First-principles data

r2SCAN gives monoclinic MnFeCo4Ni8 (space group No. 8) a mean distance from Fe to its 12 nearest neighbours of 2.498 Å and a mean distance from Mn to its 12 nearest neighbours of 2.503 Å.
PBEsol gives monoclinic Fe3Co5Ni2 (space group No. 8) a mean distance from Fe to its 12 nearest neighbours of 2.474 Å.